DFT results

SiSn [I213], (001) surface, 14.3 Å film, hydrogen-capped by HSE → density of states within about 0.2 eV of the Fermi energy 0.131 states/eV per atom
Mg2Ta2Ir3 [R-3m], neutral Ta-on-Mg antisite, 28-atom cell by HISS → density of states within about 0.4 eV of the Fermi energy 0.180 states/eV per atom
orthorhombic AgNbSe₃ [Cmcm], (100) face, 6.9 Å slab by HISS (remark: doubtful: this k-mesh is coarse for a metal) → E_vac − E_VBM 6.09 eV
monoclinic Pb₅CdSe₆ [C2/m], (010) face, 19.1 Å slab by r²SCAN → nearest-neighbor distance averaged over all atoms 2.911 Å, slab thickness d between the centres of the outermost atoms 16.99 Å, shortest nearest-neighbor distance 2.735 Å